First-principles data

TiIrPdZn in I-4m2 / r²SCAN / resistivity times mean free path along worst axis 58.6 ×10⁻¹⁶ Ω m²